formula  case  theory  remark  isotropic hyperfine coupling constant of ¹⁷⁷Hf [MHz]  axial hyperfine constant b of hafnium-177 with A∥ = a + 2b [MHz]
monoclinic hafnium(IV) oxide  interstitial W (W<sub>i</sub>), charge +3, spin 1/2, about C1 symmetry, nucleus: Hf with 7 O at 2.04 to 2.25 Å, 3.86 Å from the atom with the most spin  r2SCAN on HSE06 geometries  hardly checked against measurements for such a metal; the isotropic part lacks core polarization  9.63  0.68